According to r2SCAN+rVV10 on rescaled r2SCAN geometries, interstitial P in IrO2 in P42/mnm (under 1 bar each of PH3 and H2, if no compound forms) (remark: not checked against measurements) has a common logarithm of the equilibrium P-to-host atom ratio in solid solution at 100 °C of -20.9, a common logarithm of the equilibrium P-to-host atom ratio in solid solution at 400 °C of -11.5 and a common logarithm of the equilibrium P-to-host atom ratio in solid solution at 800 °C of -7.1.